Simulation summary

VNb₃Te₈, Sb-for-Te substitution (next to 2 Nb and 1 V) in a sheet, 12.5% Sb doping by DFT (LDA) (remark: not the ground state; doubtful) -> workfunction 4.9 eV
AuV₂S₄ in Imm2, #44, (100) slab, 7.8 Å thin film by DFT (r2SCAN) -> workfunction 4.9 eV
Bi₂La₃S in P3̄m1, #164, (112̄0) slab, 8.9 Å thin film by DFT (PBEsol) -> workfunction 3.4 eV
Sc3P in Pnma, (010) surface, 4.1 Å film by DFT (r2SCAN) -> workfunction 3.1 eV
NiPt₅GeSi₂ in I4̄m2, #119, (100) slab, 3.9 Å thin film by vdW-DF2 -> workfunction 5.2 eV
AuPd₂ in C2/c, #15, (001) slab, 4.6 Å thin film by DFT (r2SCAN) -> workfunction 5.4 eV
GaCu₂La₂ in P4/mbm, #127, (101) slab, 5.2 Å thin film by N12 -> workfunction 2.3 eV
PdRuO₄, (010) slab, ~10 Å slab cut parallel to {110} of the tetragonal parent structure, with S occupying the outermost O sites by DFT (PBEsol) -> workfunction 5.8 eV
GaBNP, neutral vacant Ga site in a sheet, 32-atom simulation cell by DFT (PBEsol) (remark: doubtful) -> workfunction 5.5 eV
MoNb₂ in I4/mmm, #139, (001) slab, 19.4 Å thin film by WC -> workfunction 3.8 eV
Sc2SbBi in Pbcm, (100) surface, 8.3 Å film by r2SCAN+SOC -> workfunction 4.3 eV
HfZr4Zn in P4/mmm, (110) surface, 8.9 Å film by r2SCAN+SOC -> workfunction 4.0 eV
Pd₂CeSi₂, (100) slab, ~8 Å thick by DFT (r2SCAN) (remark: doubtful) -> workfunction 4.0 eV
IrNb₂Si₂ in P4/mbm, #127, (100) slab, 6.1 Å thin film by optB88-vdW -> workfunction 4.7 eV
RuCr₂V₃ in P4/mmm, #123, (101) slab, 5.5 Å thin film by DFT (LDA) -> workfunction 3.8 eV
PdCr₂Te₆, neutral vacant Te site in a sheet, 36-atom simulation cell by optPBE-vdW -> workfunction 5.2 eV
BaCo2N2, (101) film, about 8 Å thick (on the ordered crystal's own axes) by DFT (r2SCAN) -> workfunction 3.3 eV
Pt₃GeBi₅ in P31m, #157, (101̄0) slab, 11.4 Å thin film by DFT (r2SCAN) -> workfunction 4.2 eV
Sc₃AsTe₂ in C2/c, #15, (010) slab, 12.0 Å thin film by r2SCAN-L -> workfunction 3.4 eV
PtCoFe₂B₂ in Fmm2, #42, (110) slab, 3.7 Å thin film by DFT (r2SCAN) -> workfunction 4.6 eV
In3SbTe2 in Immm, (100) surface, 8.6 Å film by DFT (PBEsol) -> workfunction 4.5 eV
Sn₆Au₂Mn in Immm, #71, (001) slab, 14.3 Å thin film by DFT (PBEsol) -> workfunction 4.4 eV
LaCoGe3 in I4mm, (100) surface, 4.3 Å film by DFT (r2SCAN) -> workfunction 4.2 eV
V₅Ti in Cmmm, #65, (100) slab, 8.6 Å thin film by hybrid DFT (HSE06) -> workfunction 4.9 eV